Calculated properties

rhombohedral Li3SbS3Te (R3m, no. 160) / DFT-PBEsol / elastic Debye temperature: 144.9 K
tetragonal gadolinium vanadate (P4/nbm, no. 125) / r2SCANh / computed band gap: 3.49 eV
trigonal CuAgF6 (P312, no. 149), sheared by +1.2% between the [11-20] and [1-100] axes / r2SCAN+D4 / largest spin moment on one atom: 1.060 μB / energy relative to the unstrained cell: 0.158 meV/atom / shear stress: 0.368 GPa
monoclinic PbCa2I6 (C2/m, no. 12) / r2SCAN+rVV10 / volume: 41.3 Å³ per atom
SnZn4Se5 (I-4) / MACE-MPA-0 (machine-learned potential) / elastic constant C44: 6.58 GPa / Poisson's ratio (Hill average): 0.425 / longitudinal speed of sound in a polycrystal: 3.394 km/s / transverse speed of sound in a polycrystal: 1.222 km/s / elastic Debye temperature: 138.7 K
trigonal barium metatantalate (P-31m, no. 162) / BLYP (remark: doubtful) / electron effective mass: 4.92 electron masses
tetragonal Ni2LaGe2 (I4/mmm, no. 139) / DFT-HSE06 (remark: without LO-TO splitting) / highest zone-center phonon: 234 cm⁻¹
orthorhombic ZnMg4S2Se3 (Imm2, no. 44) / DFT-PBEsol / static dielectric constant: 7.6
B20 cobalt monosilicide, uniaxial [110] strain of -2.4% / PET-OMat-S (machine-learned potential) / volume: 10.7 Å³ per atom
rhombohedral potassium tantalum oxide (R-3, no. 148) / DFT-PBEsol / transverse speed of sound in a polycrystal: 2.438 km/s / elastic Debye temperature: 328.1 K; vs experiment: KTaO3 (cubic perovskite, Pm-3m): Debye temperature = 594 K (from elastic constants, low-temperature limit)
HfGe3Si2N8 (R3m) / DFT-r2SCAN / formation energy: -0.53 eV per atom
trigonal germanium(IV) sulfide (P3_121, no. 152), biaxially strained by -0.75% in the (0001) plane / DFT-r2SCAN / lowest optical phonon at the zone centre (negative if imaginary): 61.50 cm⁻¹
trigonal Pt2NbSe3Te3 (P3m1, no. 156) / HSE12+SOC / density of states within about 0.2 eV of the Fermi level: 0.244 states/eV per atom
hexagonal GaInHf4N2 (P-6m2, no. 187) / DFT-r2SCAN / lattice constant a: 3.220 Å / lattice constant c: 14.30 Å / density: 11.98 g/cm³ / mean distance to the nearest neighbour: 2.426 Å
rhombohedral Mg3ZnS3Se (R3m, no. 160) / r2SCAN+D3(BJ)-ATM / mean electronic relative permittivity: 4.288 / long-wavelength refractive index (mean over directions): 2.071 / birefringence (extraordinary less ordinary index): -0.027
La2AsSe (Pmmn) / PET-OMAD-S (machine-learned potential) / shear modulus (Hill average): 18.58 GPa / Young's modulus (Hill average): 51.26 GPa / Poisson's ratio (Hill average): 0.379 / longitudinal speed of sound in a polycrystal: 3.877 km/s / transverse speed of sound in a polycrystal: 1.711 km/s / elastic Debye temperature: 188.8 K
Ca2AgAuP2 (C2/m) / PET-MAD-S 1.6 (machine-learned potential) / bulk modulus: 68 GPa
trigonal FeLiO6Cl (P312, no. 149) / MACE-MPA-0 (machine-learned potential) (remark: without LO-TO splitting) / highest zone-center phonon: 620 cm⁻¹
monoclinic AuCu5 (P2/m, no. 10) / DFT-PBEsol / volume: 12.3 Å³ per atom
monoclinic InTl4Br3I2 (C2/m, no. 12) / DFT-PBEsol / electron effective mass: 0.25 electron masses
tetragonal ordered Mg0.5Zn0.5O (I4_1/amd, no. 141) / DFT-r2SCAN / volume: 9.5 Å³ per atom
hexagonal InAuTi4N2 (P-6m2, no. 187) / DFT (LDA) / computed band gap: 0.00 eV
orthorhombic CdBa2Sb2 (Cmc2_1, no. 36) / PBEsol+D3(BJ) / volume: 34.7 Å³ per atom
hexagonal Nb2MgB6 (P6/mmm, no. 191) / HSEsol / elastic constant C33: 502.3 GPa / elastic constant C44: 254.1 GPa / Poisson's ratio (Hill average): 0.136 / longitudinal speed of sound in a polycrystal: 10.39 km/s / transverse speed of sound in a polycrystal: 6.744 km/s / elastic Debye temperature: 1060 K
monoclinic Bi2HgInAs2 (Pm, no. 6), using the CdHgBi2As2 cell parameters / PET-OMat-S (machine-learned potential) / lowest optical phonon at the zone centre (negative if imaginary): 30.55 cm⁻¹
tetragonal CdNaCsSe2 (I-4m2, no. 119) / r2SCAN-L / hole mass (harmonic mean over directions): 0.679 m_e
monoclinic PtCu2Ir2 (C2/m, no. 12) / PET-OMat-S (machine-learned potential) / volume: 13.9 Å³ per atom
trigonal Zr6N2O (P-31m, no. 162) / DFT-PBEsol / computed band gap: 0.00 eV
D022 Pd3V (I4/mmm, no. 139), biaxially strained by +2% in the (001) plane / DFT-HSE06 (remark: doubtful: the cells may be in different spin or electronic states, so their differences needn't come from the stated change) / density of states within about 0.2 eV of the Fermi level: 0.371 states/eV per atom / spin polarisation near the Fermi level: -17.11 % / largest spin moment on one atom: 2.317 μB / energy relative to the unstrained cell: -79.33 meV/atom / mean in-plane stress, positive in tension: 0.615 GPa
LuNiCuZn (R3m) / DFT-HSE06 / density of states within about 0.2 eV of the Fermi level: 0.430 states/eV per atom / mean Fermi velocity: 7.124 10⁵ m/s
WMoIrCo (Pmmm), +1.2% biaxial strain in the (001) plane / PET-OMat-S (machine-learned potential) / energy relative to the unstrained cell: 5.200 meV/atom / mean in-plane stress, positive in tension: 4.791 GPa
AlNbO4 (Pnc2) / DFT-HSE06 / computed band gap: 4.65 eV